compound, symmetry, functional, remark, result
tetragonal La2Sn3, "P4/mbm, no. 127", r2SCAN, -, Sn–Sn nearest-neighbor distance 2.87 Å; minimum lanthanum–tin bond distance d_min 3.25 Å
rhombohedral NaDyS2, "R-3m, no. 166", HSE06, 4f levels left out, "theoretical smallest direct band-gap energy Eg,dir 4.09 eV"
tetragonal Rh2CuSi, "P4/mmm, no. 123", r2SCAN, -, rhodium 4d density of states at the Fermi energy per eV per rhodium atom 0.53; copper 3d density of states at the Fermi energy per eV per copper atom 0.20; silicon 3p density of states at the Fermi energy per eV per silicon atom 0.099
triclinic ScHfV2O6, "P1, no. 1", r²SCAN+U, -, energy offset ΔE to the next same-spin valence band 0.06 eV